Simulation summary

Within scalar-relativistic CCSD(T), the Fe–Tc pair (neutral atoms, isolated) (pair energy minus the sum of the isolated-atom energies, lowest state found) (remark: not checked against measurements; less sure, as one determinant describes the pair poorly) is found to have an energy relative to the separated atoms at R = 1.5 Å of 5.023 eV, an energy relative to the separated atoms at R = 1.8 Å of 0.159 eV and an energy relative to the separated atoms at R = 2 Å of -0.673 eV. Within scalar-relativistic r2SCAN, the H–Br pair (neutral atoms, isolated) (pair energy minus the sum of the isolated-atom energies, lowest state found) (remark: not checked against measurements) is found to have an energy relative to the separated atoms at R = 0.6 Å of 47.61 eV, an energy relative to the separated atoms at R = 0.7 Å of 26.20 eV, an energy relative to the separated atoms at R = 0.8 Å of 13.28 eV, an energy relative to the separated atoms at R = 0.9 Å of 5.531 eV, an energy relative to the separated atoms at R = 1 Å of 0.944 eV and an energy relative to the separated atoms at R = 1.1 Å of -1.694 eV. Within scalar-relativistic MP2, the Cr–Ga pair (neutral atoms, isolated) (pair energy minus the sum of the isolated-atom energies, lowest state found) (remark: not checked against measurements) is found to have an energy relative to the separated atoms at R = 1.3 Å of 25.07 eV, an energy relative to the separated atoms at R = 1.4 Å of 16.06 eV, an energy relative to the separated atoms at R = 1.5 Å of 11.50 eV, an energy relative to the separated atoms at R = 1.6 Å of 7.562 eV, an energy relative to the separated atoms at R = 1.8 Å of 2.985 eV and an energy relative to the separated atoms at R = 2 Å of 0.702 eV. Within scalar-relativistic CCSD(T), the He–Lu pair (neutral atoms, isolated) (pair energy minus the sum of the isolated-atom energies, lowest state found) (remark: not checked against measurements) is found to have an energy relative to the separated atoms at R = 0.1 Å of 8862.4 eV, an energy relative to the separated atoms at R = 0.125 Å of 6075.0 eV, an energy relative to the separated atoms at R = 0.15 Å of 4362.5 eV, an energy relative to the separated atoms at R = 0.2 Å of 2430.6 eV, an energy relative to the separated atoms at R = 0.25 Å of 1466.9 eV and an energy relative to the separated atoms at R = 0.3 Å of 949.2 eV. Within scalar-relativistic CCSD(T), the Se–Re pair (neutral atoms, isolated) (pair energy minus the sum of the isolated-atom energies, lowest state found) (remark: not checked against measurements) is found to have an energy relative to the separated atoms at R = 0.6 Å of 1574.9 eV, an energy relative to the separated atoms at R = 0.7 Å of 874.7 eV, an energy relative to the separated atoms at R = 0.8 Å of 518.4 eV and an energy relative to the separated atoms at R = 0.9 Å of 319.9 eV. the O–Ag pair (neutral atoms, isolated) (pair energy minus the sum of the isolated-atom energies, lowest state found) was studied in scalar-relativistic LDA (remark: not checked against measurements), where its energy relative to the separated atoms at R = 0.2 Å equals 7119.2 eV, its energy relative to the separated atoms at R = 0.25 Å equals 4414.1 eV, its energy relative to the separated atoms at R = 0.3 Å equals 2874.9 eV, its energy relative to the separated atoms at R = 0.35 Å equals 1965.9 eV, its energy relative to the separated atoms at R = 0.4 Å equals 1402.5 eV and its energy relative to the separated atoms at R = 0.45 Å equals 1026.7 eV. the Ca–In pair (neutral atoms, isolated) (pair energy minus the sum of the isolated-atom energies, lowest state found) was studied in scalar-relativistic MP2 (remark: not checked against measurements), where its energy relative to the separated atoms at R = 0.3 Å equals 6706.7 eV, its energy relative to the separated atoms at R = 0.35 Å equals 4517.8 eV, its energy relative to the separated atoms at R = 0.4 Å equals 3171.9 eV, its energy relative to the separated atoms at R = 0.45 Å equals 2301.8 eV, its energy relative to the separated atoms at R = 0.5 Å equals 1718.3 eV and its energy relative to the separated atoms at R = 0.6 Å equals 1001.6 eV. the Zn–Ba pair (neutral atoms, isolated) (pair energy minus the sum of the isolated-atom energies, lowest state found) was studied in scalar-relativistic LDA (remark: not checked against measurements), where its energy relative to the separated atoms at R = 1.3 Å equals 49.71 eV, its energy relative to the separated atoms at R = 1.4 Å equals 33.91 eV, its energy relative to the separated atoms at R = 1.5 Å equals 23.34 eV, its energy relative to the separated atoms at R = 1.6 Å equals 16.21 eV, its energy relative to the separated atoms at R = 1.8 Å equals 8.083 eV and its energy relative to the separated atoms at R = 2 Å equals 4.200 eV. the Ge–Cd pair (neutral atoms, isolated) (pair energy minus the sum of the isolated-atom energies, lowest state found) was studied in scalar-relativistic MP2 (remark: not checked against measurements), where its energy relative to the separated atoms at R = 2.2 Å equals 0.038 eV and its energy relative to the separated atoms at R = 2.4 Å equals -0.193 eV. the Cl–Ir pair (neutral atoms, isolated) (pair energy minus the sum of the isolated-atom energies, lowest state found) was studied in scalar-relativistic MP2 (remark: not checked against measurements; lacks spin-orbit coupling, which matters here), where its energy relative to the separated atoms at R = 1.6 Å equals 2.920 eV, its energy relative to the separated atoms at R = 1.8 Å equals -1.793 eV and its energy relative to the separated atoms at R = 2 Å equals -3.198 eV. Within scalar-relativistic CCSD(T), an isolated pair of neutral F and Na atoms (lowest electronic state found, relative to the separate atoms) (remark: not checked against measurements) is found to have an energy relative to the separated atoms at R = 1.5 Å of -2.627 eV. Within scalar-relativistic ωB97M-V, the Zn–Hf pair (neutral atoms, isolated) (pair energy minus the sum of the isolated-atom energies, lowest state found) (remark: not checked against measurements; lacks spin-orbit coupling, which matters here) is found to have an energy relative to the separated atoms at R = 1.6 Å of 13.06 eV, an energy relative to the separated atoms at R = 1.8 Å of 6.108 eV, an energy relative to the separated atoms at R = 2 Å of 2.657 eV, an energy relative to the separated atoms at R = 2.2 Å of 0.974 eV, an energy relative to the separated atoms at R = 2.4 Å of 0.201 eV and an energy relative to the separated atoms at R = 2.6 Å of -0.114 eV. an isolated pair of neutral Y and Ag atoms (lowest electronic state found, relative to the separate atoms) was studied in scalar-relativistic ωB97M-V (remark: not checked against measurements), where its energy relative to the separated atoms at R = 2.2 Å equals 0.217 eV and its energy relative to the separated atoms at R = 2.4 Å equals -0.853 eV. an isolated pair of neutral N and Co atoms (lowest electronic state found, relative to the separate atoms) was studied in scalar-relativistic MP2 (remark: not checked against measurements; far from CCSD(T), as second order isn't enough), where its energy relative to the separated atoms at R = 1 Å equals 13.86 eV, its energy relative to the separated atoms at R = 1.1 Å equals 4.740 eV, its energy relative to the separated atoms at R = 1.2 Å equals -0.983 eV, its energy relative to the separated atoms at R = 1.3 Å equals -4.184 eV and its energy relative to the separated atoms at R = 1.4 Å equals -5.475 eV. the Kr–Hf pair (neutral atoms, isolated) (pair energy minus the sum of the isolated-atom energies, lowest state found) was studied in scalar-relativistic LDA (remark: not checked against measurements), where its energy relative to the separated atoms at R = 0.35 Å equals 8835.6 eV, its energy relative to the separated atoms at R = 0.4 Å equals 6023.3 eV, its energy relative to the separated atoms at R = 0.45 Å equals 4244.6 eV, its energy relative to the separated atoms at R = 0.5 Å equals 3050.3 eV, its energy relative to the separated atoms at R = 0.6 Å equals 1597.7 eV and its energy relative to the separated atoms at R = 0.7 Å equals 891.7 eV. the N–Ta pair (neutral atoms, isolated) (pair energy minus the sum of the isolated-atom energies, lowest state found) was studied in scalar-relativistic MP2 (remark: not checked against measurements; lacks spin-orbit coupling, which matters here), where its energy relative to the separated atoms at R = 1.4 Å equals -3.895 eV and its energy relative to the separated atoms at R = 1.5 Å equals -6.325 eV. Within scalar-relativistic PBE0, the Na–Y pair (neutral atoms, isolated) (pair energy minus the sum of the isolated-atom energies, lowest state found) (remark: not checked against measurements) is found to have an energy relative to the separated atoms at R = 1.8 Å of 5.000 eV, an energy relative to the separated atoms at R = 2 Å of 2.656 eV, an energy relative to the separated atoms at R = 2.2 Å of 1.413 eV, an energy relative to the separated atoms at R = 2.4 Å of 0.701 eV, an energy relative to the separated atoms at R = 2.6 Å of 0.296 eV and an energy relative to the separated atoms at R = 2.8 Å of 0.052 eV. Within scalar-relativistic r2SCAN, the Sc–Se pair (neutral atoms, isolated) (pair energy minus the sum of the isolated-atom energies, lowest state found) (remark: not checked against measurements) is found to have an energy relative to the separated atoms at R = 0.6 Å of 702.8 eV, an energy relative to the separated atoms at R = 0.7 Å of 429.5 eV, an energy relative to the separated atoms at R = 0.8 Å of 275.6 eV, an energy relative to the separated atoms at R = 0.9 Å of 179.1 eV, an energy relative to the separated atoms at R = 1 Å of 115.4 eV and an energy relative to the separated atoms at R = 1.1 Å of 74.29 eV. Within scalar-relativistic LDA, an isolated pair of neutral Ta and Au atoms (lowest electronic state found, relative to the separate atoms) (remark: not checked against measurements; lacks spin-orbit coupling, which matters here) is found to have an energy relative to the separated atoms at R = 1.8 Å of 3.503 eV, an energy relative to the separated atoms at R = 2 Å of -1.282 eV and an energy relative to the separated atoms at R = 2.2 Å of -3.016 eV. Within scalar-relativistic r2SCAN, the P–Re pair (neutral atoms, isolated) (pair energy minus the sum of the isolated-atom energies, lowest state found) (remark: not checked against measurements) is found to have an energy relative to the separated atoms at R = 0.25 Å of 10424.5 eV, an energy relative to the separated atoms at R = 0.3 Å of 6644.1 eV, an energy relative to the separated atoms at R = 0.35 Å of 4449.9 eV, an energy relative to the separated atoms at R = 0.4 Å of 3091.1 eV, an energy relative to the separated atoms at R = 0.45 Å of 2189.0 eV and an energy relative to the separated atoms at R = 0.5 Å of 1574.0 eV. the Ca–W pair (neutral atoms, isolated) (pair energy minus the sum of the isolated-atom energies, lowest state found) was studied in scalar-relativistic ωB97M-V (remark: not checked against measurements), where its energy relative to the separated atoms at R = 0.3 Å equals 8435.3 eV, its energy relative to the separated atoms at R = 0.35 Å equals 5631.1 eV, its energy relative to the separated atoms at R = 0.4 Å equals 3865.8 eV, its energy relative to the separated atoms at R = 0.45 Å equals 2704.1 eV, its energy relative to the separated atoms at R = 0.5 Å equals 1937.8 eV and its energy relative to the separated atoms at R = 0.6 Å equals 1067.2 eV. the Zr–Ba pair (neutral atoms, isolated) (pair energy minus the sum of the isolated-atom energies, lowest state found) was studied in scalar-relativistic PBE0 (remark: not checked against measurements), where its energy relative to the separated atoms at R = 0.35 Å equals 8502.8 eV, its energy relative to the separated atoms at R = 0.4 Å equals 5841.3 eV, its energy relative to the separated atoms at R = 0.45 Å equals 4199.0 eV, its energy relative to the separated atoms at R = 0.5 Å equals 3119.7 eV, its energy relative to the separated atoms at R = 0.6 Å equals 1791.6 eV and its energy relative to the separated atoms at R = 0.7 Å equals 1044.5 eV. Within scalar-relativistic ωB97M-V, an isolated pair of neutral Ru and Pt atoms (lowest electronic state found, relative to the separate atoms) (remark: not checked against measurements) is found to have an energy relative to the separated atoms at R = 0.9 Å of 413.9 eV and an energy relative to the separated atoms at R = 1 Å of 248.8 eV. Within scalar-relativistic MP2, a neutral Sr atom interacting with a second neutral Sr atom in vacuum (pair energy minus the sum of the isolated-atom energies, lowest state found) (remark: not checked against measurements) is found to have an energy relative to the separated atoms at R = 1.6 Å of 27.51 eV, an energy relative to the separated atoms at R = 1.8 Å of 15.30 eV, an energy relative to the separated atoms at R = 2 Å of 9.183 eV, an energy relative to the separated atoms at R = 2.2 Å of 5.978 eV, an energy relative to the separated atoms at R = 2.4 Å of 4.267 eV and an energy relative to the separated atoms at R = 2.6 Å of 3.220 eV. the Ag–Sb pair (neutral atoms, isolated) (pair energy minus the sum of the isolated-atom energies, lowest state found) was studied in scalar-relativistic Hartree-Fock (remark: not checked against measurements), where its energy relative to the separated atoms at R = 0.8 Å equals 678.3 eV, its energy relative to the separated atoms at R = 0.9 Å equals 428.5 eV, its energy relative to the separated atoms at R = 1 Å equals 278.8 eV, its energy relative to the separated atoms at R = 1.1 Å equals 183.4 eV, its energy relative to the separated atoms at R = 1.2 Å equals 118.2 eV and its energy relative to the separated atoms at R = 1.3 Å equals 76.32 eV. an isolated pair of neutral Ne and Sb atoms (lowest electronic state found, relative to the separate atoms) was studied in scalar-relativistic LDA (remark: not checked against measurements), where its energy relative to the separated atoms at R = 1.1 Å equals 54.46 eV, its energy relative to the separated atoms at R = 1.2 Å equals 34.20 eV, its energy relative to the separated atoms at R = 1.3 Å equals 21.79 eV, its energy relative to the separated atoms at R = 1.4 Å equals 14.14 eV, its energy relative to the separated atoms at R = 1.5 Å equals 9.375 eV and its energy relative to the separated atoms at R = 1.6 Å equals 6.377 eV. Within scalar-relativistic LDA, an isolated pair of neutral Ca and As atoms (lowest electronic state found, relative to the separate atoms) (remark: not checked against measurements) is found to have an energy relative to the separated atoms at R = 1.8 Å of 2.413 eV, an energy relative to the separated atoms at R = 2 Å of -0.253 eV, an energy relative to the separated atoms at R = 2.2 Å of -1.335 eV and an energy relative to the separated atoms at R = 2.4 Å of -2.022 eV. Within scalar-relativistic MP2, the Ni–Hf pair (neutral atoms, isolated) (pair energy minus the sum of the isolated-atom energies, lowest state found) (remark: not checked against measurements; lacks spin-orbit coupling, which matters here; far from CCSD(T), as second order isn't enough) is found to have an energy relative to the separated atoms at R = 1.3 Å of 22.16 eV, an energy relative to the separated atoms at R = 1.4 Å of 10.55 eV, an energy relative to the separated atoms at R = 1.6 Å of -0.460 eV and an energy relative to the separated atoms at R = 1.8 Å of -4.511 eV. the Zr–Tl pair (neutral atoms, isolated) (pair energy minus the sum of the isolated-atom energies, lowest state found) was studied in scalar-relativistic Hartree-Fock (remark: not checked against measurements; lacks spin-orbit coupling, which matters here), where its energy relative to the separated atoms at R = 1.1 Å equals 184.1 eV, its energy relative to the separated atoms at R = 1.2 Å equals 122.6 eV, its energy relative to the separated atoms at R = 1.3 Å equals 83.29 eV, its energy relative to the separated atoms at R = 1.4 Å equals 57.43 eV, its energy relative to the separated atoms at R = 1.5 Å equals 40.05 eV and its energy relative to the separated atoms at R = 1.6 Å equals 28.15 eV. Within scalar-relativistic CCSD(T), the Se–W pair (neutral atoms, isolated) (pair energy minus the sum of the isolated-atom energies, lowest state found) (remark: not checked against measurements) is found to have an energy relative to the separated atoms at R = 0.6 Å of 1552.2 eV, an energy relative to the separated atoms at R = 0.7 Å of 857.2 eV, an energy relative to the separated atoms at R = 0.8 Å of 504.9 eV and an energy relative to the separated atoms at R = 0.9 Å of 309.9 eV. Within scalar-relativistic LDA, the Sn–Ta pair (neutral atoms, isolated) (pair energy minus the sum of the isolated-atom energies, lowest state found) (remark: not checked against measurements; lacks spin-orbit coupling, which matters here) is found to have an energy relative to the separated atoms at R = 1.1 Å of 176.2 eV, an energy relative to the separated atoms at R = 1.2 Å of 114.8 eV, an energy relative to the separated atoms at R = 1.3 Å of 74.66 eV, an energy relative to the separated atoms at R = 1.4 Å of 48.44 eV, an energy relative to the separated atoms at R = 1.5 Å of 31.21 eV and an energy relative to the separated atoms at R = 1.6 Å of 19.73 eV. an isolated pair of neutral Mg and Sr atoms (lowest electronic state found, relative to the separate atoms) was studied in scalar-relativistic Hartree-Fock (remark: not checked against measurements), where its energy relative to the separated atoms at R = 3 Å equals 0.983 eV, its energy relative to the separated atoms at R = 3.25 Å equals 0.533 eV, its energy relative to the separated atoms at R = 3.5 Å equals 0.290 eV and its energy relative to the separated atoms at R = 3.75 Å equals 0.164 eV.